{"formula": "Ti2O3", "sg": "C2/c", "xc": "r2SCAN+U", "remark": "the magnetic order is undecided", "net magnetic moment [μB/atom]": 0.00}
{"formula": "Cu6InO8", "sg": "Fm-3m, #225", "xc": "r²SCAN", "net magnetic moment [μB/atom]": 0.06}